{"compound": "a free-standing (111) film of 6 cation layers cut from monoclinic (P21/c) ZrO2", "system": "bare, doped with 2 Gd for Zr and 1 O vacancy per 49 Å² cell, dopants in the second cation layer", "method": "LDA on r²SCAN+rVV10 geometries", "remark": "the same calculation in r2SCAN+rVV10 missed its lab check", "segregation energy E_seg relative to the centre of the film (negative if favourable) [eV per Gd]": -0.562}